DFT results

Crystal	Symmetry	Functional	Result
MoTiB2	Amm2	r²SCAN	stiffness matrix element C11 595 GPa; stiffness matrix element C12 158 GPa; stiffness matrix element C13 98.5 GPa; stiffness matrix element C22 527 GPa; stiffness matrix element C23 133 GPa; stiffness matrix element C33 582 GPa
MoCl3	P-31c	r²SCAN+U+rVV10	stiffness matrix element C11 49.5 GPa; stiffness matrix element C12 12.5 GPa; stiffness matrix element C13 7.9 GPa; stiffness matrix element C33 26.0 GPa; stiffness matrix element C44 6.7 GPa; stiffness matrix element C15 -2.6 GPa
Zr2NiP	P21/m	r²SCAN	stiffness matrix element C44 109 GPa; stiffness matrix element C55 81.7 GPa; stiffness matrix element C66 99.1 GPa; stiffness matrix element C15 1.3 GPa; stiffness matrix element C25 1.8 GPa; stiffness matrix element C35 -12.0 GPa
CrSn2V3P6O24	P1	r²SCAN+U	stiffness matrix element C45 -1.4 GPa; stiffness matrix element C46 2.2 GPa; stiffness matrix element C56 -7.7 GPa
VCr2GaO6	R3	r²SCAN+U	stiffness matrix element C11 376 GPa; stiffness matrix element C12 170 GPa; stiffness matrix element C13 163 GPa; stiffness matrix element C33 351 GPa; stiffness matrix element C44 107 GPa; stiffness matrix element C14 -7.6 GPa
Nb2SrS4	Pbcm	r²SCAN	stiffness matrix element C11 166 GPa; stiffness matrix element C12 41.1 GPa; stiffness matrix element C13 55.8 GPa; stiffness matrix element C22 151 GPa; stiffness matrix element C23 38.9 GPa; stiffness matrix element C33 163 GPa
InAgPtMg	F-43m	r²SCAN	stiffness matrix element C11 130 GPa; stiffness matrix element C12 108 GPa; stiffness matrix element C44 64.1 GPa
ZrNi2Zn	Fm-3m	r²SCAN	stiffness matrix element C11 200 GPa; stiffness matrix element C12 141 GPa; stiffness matrix element C44 57.7 GPa
ZrSrSi2O7	P2_1/c	r²SCAN	stiffness matrix element C11 206 GPa; stiffness matrix element C12 66.4 GPa; stiffness matrix element C13 71.0 GPa; stiffness matrix element C22 141 GPa; stiffness matrix element C23 89.3 GPa; stiffness matrix element C33 180 GPa
Al7Tl3S12	P2_1	r²SCAN	stiffness matrix element C46 0.1 GPa
NiU3O10	P-1	r²SCAN+U	stiffness matrix element C11 130 GPa; stiffness matrix element C12 84.6 GPa; stiffness matrix element C13 74.4 GPa; stiffness matrix element C22 189 GPa; stiffness matrix element C23 95.4 GPa; stiffness matrix element C33 189 GPa
Rb4CuAgAs2	C2/m	r²SCAN+rVV10	stiffness matrix element C46 -0.4 GPa
C34H32N4O8Zn2	P-1	r²SCAN+rVV10	stiffness matrix element C45 -0.2 GPa; stiffness matrix element C46 -0.3 GPa; stiffness matrix element C56 -0.9 GPa
Bi4Pt2Rh	C2/m	r²SCAN	stiffness matrix element C11 141 GPa; stiffness matrix element C12 65.0 GPa; stiffness matrix element C13 50.6 GPa; stiffness matrix element C22 139 GPa; stiffness matrix element C23 79.0 GPa; stiffness matrix element C33 130 GPa
Ti6NiS2	P-62m	r²SCAN	stiffness matrix element C11 280 GPa; stiffness matrix element C12 102 GPa; stiffness matrix element C13 96.6 GPa; stiffness matrix element C33 255 GPa; stiffness matrix element C44 94.3 GPa
Zn6MgCa12	Im-3	r²SCAN	stiffness matrix element C11 40.7 GPa; stiffness matrix element C12 17.7 GPa; stiffness matrix element C44 10.8 GPa